When Zn3MoO6 (R3) ((0001)-plane biaxial strain: -1%) is calculated with RS-DDH, the calculated minimum vertical band gap is 3.391 eV.